Compound  Case  Functional  Shortest Ge–Zn bond length, q = +2 [angstrom]  Displacement of Ge from the lattice site in charge state +2 [angstrom]  Shortest Ge–Zn bond length, q = +1 [angstrom]  Displacement of Ge from the lattice site in charge state +1 [angstrom]  Shortest Ge–Zn bond length, q = 0 [angstrom]  Displacement of Ge from the lattice site in charge state 0 [angstrom]
sphalerite ZnSe  Ge replacing Se  hybrid DFT (HSE06)  2.44  1.60  2.42  0.46  2.40  0.09